Calculated properties

Compound; Space group; Method; Formation energy from the elements [eV/atom]
CoFe8Ga7Te8O48; P312; HSE06; -1.38
AlZnK2F7; #74; r²SCAN; -3.29
Ag4TeSe5; #2; r2SCAN+rVV10; -0.04
In2Ag2SeS3; #5; r2SCAN+rVV10; -0.54
FeGa2O4; Imma; r2SCAN+U+rVV10; -1.98
bismuth chromite (BiCrO3); #62; HSE06; -1.69
NbAlCa2O6; #225; r2SCAN+rVV10; -3.31
Co2AlSn2; P-3m1; r²SCAN; -0.06
Y166 (YMn6Sn6); #191; r²SCAN; -0.19
Bi2Sc3S; #164; r²SCAN; -1.19
TaBi7Lu8O32; #5; HSE06; -2.15
ZnMnSn2O6; R3; HSE06; -1.67